formula; space group; case; functional; remark; result
Cu3Au-type TiPt3; -; Y replacing Ti, site fraction 1/8; r2SCAN meta-GGA; -; near-Fermi-level density of states (DOS, window half-width ≈ 0.4 eV) 0.464 states/eV per atom
Sc2Pt2Ga3Al; Cm, no. 8; -; GGA-PBEsol; -; near-Fermi-level density of states (DOS, window half-width ≈ 0.4 eV) 0.391 states/eV per atom
HfSe3; P21/m; Au substituting for Hf, 1 in 8; HSE06 hybrid DFT; -; near-Fermi-level density of states (DOS, window half-width ≈ 0.4 eV) 0.172 states/eV per atom
MgNi2Te3; P6322, no. 182; -; GGA-PBEsol; -; "near-Fermi-level density of states (DOS, window half-width ≈ 0.4 eV) 0.589 states/eV per atom; isotropic shear modulus μ (Hill approximation) 23.29 GPa; Young's modulus (Voigt–Reuss–Hill average) 63.83 GPa; highest Gamma-point phonon wavenumber of the calculated cell 287.4 cm-1; isotropic Poisson ratio (VRH) 0.370; longitudinal sound velocity v_l (polycrystalline) 3.962 km/s"
Mn3Fe9Co2Ni; Cm, no. 8; -; GGA-PBEsol; doubtful; "near-Fermi-level density of states (DOS, window half-width ≈ 0.4 eV) 1.468 states/eV per atom; electron spin polarization in an energy window around E_F 1.63 %; largest local spin magnetic moment μ_spin 1.294 μB; mixing enthalpy with respect to R3m MnFe3Ni and R3m MnFe3Co -0.036 meV atom⁻¹"
Y3Mn3S8; R-3m, no. 166; -; GGA-PBEsol; not the ground state; "near-Fermi-level density of states (DOS, window half-width ≈ 0.4 eV) 0.190 states/eV per atom; electron spin polarization in an energy window around E_F 75.86 %; largest local spin magnetic moment μ_spin 4.105 μB"
PdTe; R3m, no. 160; -; SCAN; -; near-Fermi-level density of states (DOS, window half-width ≈ 0.4 eV) 0.456 states/eV per atom
Ti2NbPd8; P-1, no. 2; Au replacing Pd (site 1 of 4), site fraction 1/24; GGA-PBEsol; -; near-Fermi-level density of states (DOS, window half-width ≈ 0.4 eV) 0.583 states/eV per atom
TaSn4S7Se3; P3m1, no. 156; -; DFT-LDA; -; near-Fermi-level density of states (DOS, window half-width ≈ 0.4 eV) 0.172 states/eV per atom
BaLaZn2Si2; P-3m1; Cd substituting for Zn, 1 in 8; vdW-DF2; -; near-Fermi-level density of states (DOS, window half-width ≈ 0.4 eV) 0.526 states/eV per atom
PdNiAuIn; Pmmm, no. 47; -; HSE06 hybrid DFT; -; near-Fermi-level density of states (DOS, window half-width ≈ 0.4 eV) 0.206 states/eV per atom
Hf5Zn2Al; Fmmm; -; HSE06 hybrid DFT; -; near-Fermi-level density of states (DOS, window half-width ≈ 0.4 eV) 0.657 states/eV per atom